Simulation summary

Calculations on a vacuum-separated ZrO2 (-111) slab containing 6 cation layers and constructed from the monoclinic structure (space group P21/c) (with 2 H2O taken up on each face, doped with 1 Al for Zr and 1 interstitial H per 44 Å² cell, dopants in the second cation layer) with PBEsol on r2SCAN+rVV10 geometries (remark: not checked against measurements) yield a solution energy (corundum and H2O consumed, monoclinic ZrO2 formed) of 0.902 eV per Al.